Formula  Symmetry  System  Method  Result
Ta2FeBa3O9(10-11)  P-3m1  -  DFT-r2SCAN  surface energy 1.12 J/m²
BaAg  Pnma  -  DFT-r2SCAN  B0 24 GPa
CuZr2Si2(112)  C2/m  -  r2SCAN+rVV10  surface energy 2.14 J/m²
Al3GaN4  Pm  -  DFT-r2SCAN  volume per atom 10.7 Å³ per atom
aluminate sodalite Al6Cd4O12Te  -  -  DFT-r2SCAN  B0 107 GPa
SnBa3O4  Pmn2_1  H_{i}  derived from HSE06, and from the study of a defect (r2SCAN, against HSE06's band edges)  E_form(H⁺) at the H donor level 0.50 eV
Ti2Er2O7 pyrochlore  -  -  DFT-HSE06  enthalpy of formation -3.52 eV atom⁻¹
W2SrO6  C2/m  -  r2SCAN+U  volume per atom 14.4 Å³ per atom
CoMgGe2O6  C2/c  -  DFT-r2SCAN  volume per atom 10.9 Å³ per atom
Sc3BiTe2  R-3m  -  r2SCAN+rVV10  enthalpy of formation -1.20 eV atom⁻¹
NaBO2  R-3c  -  DFT-r2SCAN  calculated bandgap 4.91 eV
Y6SbSe4  Cmcm  -  r2SCAN+rVV10  B0 79 GPa